Computed values

| crystal | space group | theory | result |
|---|---|---|---|
| monoclinic PdSnTe4 | P2/m, No. 10 | r²SCAN+rVV10 | shear modulus G 21.5 GPa; elastic modulus (E) 57.1 GPa; Poisson's ratio 0.33; crystallographic density D_x 7.44 g/cm³; bulk modulus of elasticity 52.7 GPa; elastic anisotropy index Aᵁ 2.0 |
| cubic Ru2ScZr | Fm-3m, No. 225 | r2SCAN meta-GGA | CIELAB lightness 75; CIE 1976 a* coordinate 1; colour coordinate b* 4; C* value in CIELAB color space 4 |